Calculated properties

We ran DFT (r2SCAN) on P_{S} in triclinic RbSO4F (P-1, No. 2) (25% P substitution) and found that its unit-cell edge length a is 5.546 angstrom, its length of lattice vector b is 5.579 angstrom, its lattice parameter c is 7.541 angstrom, its doped-site bond distance d_avg, averaged over the 3 nearest neighbours is 1.507 angstrom and its volumetric strain based on volume per atom is 1.172 %.
When tetragonal LiAgAlGaS4 (I-4, No. 82) is calculated with DFT-PBEsol, the K0 is 58 GPa.
When the (11-20) surface of In2AlNAs2 (P3m1) (5.9 Å film) is calculated with SG4, the calculated Eg is 0.43 eV.
We ran DFT (r2SCAN) on rhombohedral Ba3NiS4 (R-3c, No. 167) and found that its magnetization M is 0.25 μB per atom.
When neutral B_{i} in monoclinic NiGeP3 (Cc, No. 9) (supercell size: 30 atoms, reference: pure elements) is calculated with r2SCAN+rVV10, the E_form is 2.21 eV.
We ran DFT-PBEsol on cubic Ti3Ga2N (P4132, No. 213) and found that its minimum optical phonon frequency ω_min at the Γ point (imaginary modes negative) is 108.8 cm^-1.
We ran rVV10 on tetragonal Ti3Se2 (I4/mmm, No. 139) and found that its formation energy from the elements is -0.87 eV atom⁻¹.
When orthorhombic NiZnGeO4 (Cmcm, No. 63) is calculated with DFT (r2SCAN) (remark: not the ground state), the formation energy from the elements is -1.56 eV atom⁻¹.
We ran MACE-MPA-0 (machine-learned potential) on neutral Vac_{Mo} in orthorhombic V6WMo (Amm2, No. 38) (supercell size: 32 atoms, reference: pure elements) and found that its E_form is 3.34 eV.
We ran DFT (LDA) on neutral Cu_{Ni} in monoclinic NiCu2Al (Cm, No. 8) (36-site supercell) and found that its density of states within about 0.4 eV of the Fermi energy is 0.460 states/eV per atom.
We ran r2SCAN+D3(BJ) on Cd_{In} (site 3 of 5) in triclinic In5AlN5As (P1, No. 1) (1 in every 10 substituted) and found that its density of states within about 0.4 eV of the Fermi energy is 0.056 states/eV per atom.
When trigonal CaBi2O6(11-20) surface (P-31m, No. 162) (11.1 Å thick layer) is calculated with DFT (LDA), the conduction band minimum below the vacuum level is 6.57 eV.
When Sb_{Si} in monoclinic KEuSiS4 (P21/m, No. 11) (1 in every 4 substituted) is calculated with hybrid DFT (HSE06) (remark: doubtful: it includes the strain energy of another functional's geometry), the substitutional energy is 1.34 eV.
When Hf_{Ca} in hexagonal CaMg3 (P63/mmc, No. 194) (1 in every 12 substituted) is calculated with DFT-PBEsol, the substitutional energy is 1.13 eV.
We ran r2SCAN+SOC on Ga_{Si} in cubic V6RhSi (Pm-3, No. 200) (1 in every 4 substituted) and found that its density of states within about 0.4 eV of the Fermi energy is 1.036 states/eV per atom.
We ran DFT (r2SCAN) on monoclinic Hf2V2C3(001) surface (C2/m, No. 12) (14.9 Å thick layer) (remark: doubtful) and found that its work function is 3.95 eV.
We ran MS-B86bl on orthorhombic HfWTi2O8(100) surface (Cmmm, No. 65) (9.9 Å thick layer) (remark: doubtful: the cells may differ in a second way, such as a distortion that only some of them made, so their differences needn't come from the stated change) and found that its density of states within about 0.2 eV of the Fermi energy is 0.365 states/eV per atom.
When neutral V_{Ta} (8-fold site) in tetragonal Ta2Ru3IrAl2 (P4mm, No. 99) (32-site supercell) is calculated with hybrid DFT (HSE06), the density of states within about 0.4 eV of the Fermi energy is 0.274 states/eV per atom.
We ran hybrid DFT (HSE06) on neutral H_{i} in monoclinic In2Al3P4Sb (Cm, No. 8) (supercell size: 30 atoms, reference: pure elements) (remark: doubtful: it includes the strain energy of another functional's geometry) and found that its E_form is 2.06 eV.
We ran DFT (LDA) on orthorhombic GeSi3(001) surface (Pmmn, No. 59) (film thickness: 10.9 Å, termination: H) and found that its conduction band minimum below the vacuum level is 3.77 eV.
When a two-dimensional crystal of hexagonal WTe2 (P-6m2, No. 187) (2 monolayers) is calculated with LDA+SOC, the ionisation energy is 4.72 eV.
When cubic Co4GaSe8(001) surface (F-43m, No. 216) (15.0 Å thick layer) is calculated with hybrid DFT (HSE06) (remark: doubtful: it includes the strain energy of another functional's geometry), the specific surface energy is 0.33 J m⁻².
When P_{S} in orthorhombic AgCuS (Cmcm, No. 63) (1 in every 8 substituted) is calculated with hybrid DFT (HSE06) (remark: doubtful: it includes the strain energy of another functional's geometry), the substitutional energy is 1.26 eV.
We ran DFT-PBEsol on orthorhombic Nb2B3 (Cmcm, No. 63) and found that its mean atomic volume is 9.9 Å^3/atom.
When neutral Ni_{Co} (site 1 of 3) in tetragonal La2Co3NiSi4 (P-4m2, No. 115) (30-site supercell) is calculated with DFT (r2SCAN), the density of states within about 0.4 eV of the Fermi energy is 0.577 states/eV per atom, the degree of spin polarisation around EF is 13.31 %, the total spin magnetic moment of the cell is 9.059 μ_B and the largest on-site spin moment is 1.221 μ_B.
When monoclinic Ti5GeSb2 (C2/c, No. 15) is calculated with r2SCAN+SOC, the density of states within about 0.4 eV of the Fermi energy is 0.798 states/eV per atom.
When B_{C} (next to 5 Al) in rhombohedral Al4Zr2C5 (R-3m, No. 166) (1 in every 15 substituted) is calculated with hybrid DFT (HSE06), the substitutional energy is 2.65 eV.
We ran DFT (r2SCAN) on orthorhombic MgHg2Zn2Te5 (Imm2, No. 44) and found that its calculated minimum direct band gap is 0.733 eV.
We ran r2SCAN+D3(BJ) on I_{Se} (site 4 of 4) in monoclinic In3Ga5Te4Se4 (Pm, No. 6) (1 in every 8 substituted) (remark: doubtful) and found that its substitutional energy is 1.18 eV.
When the (100) surface of LaHfNbN3 (P21/m) (5.6 Å film) is calculated with DFT (r2SCAN), the calculated Eg is 0.00 eV.
We ran hybrid DFT (HSE06) on orthorhombic Ni7Li3Cu2 (Pmm2, No. 25) (remark: doubtful: it includes the strain energy of another functional's geometry) and found that its ΔE_mix vs. Pmm2 Ni7Cu5 and Pmm2 Ni7Li5 is -17.66 meV atom⁻¹.
When tetragonal CaMg4Au2 (P42/mnm, No. 136) is calculated with DFT-PBEsol, the formation energy from the elements is -0.49 eV atom⁻¹.